Simulation summary

Within HSE06, a Sc6GeSe2S3(010) slab [C2/m] (5.6 Å slab) is found to have a workfunction of 2.8 eV.

Be4Sn4P4Bi3Sb [P1] was studied in MACE-MPA-0 (machine-learned potential), where its Voigt–Reuss–Hill shear modulus equals 22.25 GPa, its polycrystalline Young's modulus (Hill) equals 58.54 GPa, its Γ-point frequency of the computational cell's topmost phonon branch equals 563.1 1/cm, its mixing energy relative to BeSnPBi and BeSnPSb in the Cc structure equals 1.275 meV/atom, its Voigt-Reuss-Hill Poisson ratio ν_VRH equals 0.316 and its speed of sound (longitudinal, polycrystalline) equals 3.760 km/s.

Within r²SCAN+D3(BJ), ZrTiS2Se2 [P2/m] (remark: doubtful: the gap is so narrow that the bands may be crossed or inverted) is found to have a calculated smallest valence-to-conduction band gap at the same k-point of 0.266 eV.

Within HSE06, the neutral point defect V_{O} (4-fold site) in pyrochlore Hg2Sb2O7 (calculated in a cell of 44 atoms) is found to have an average outward breathing displacement of the defect's nearest neighbours of -0.198 angstrom and a maximum host-atom displacement of 1.236 angstrom.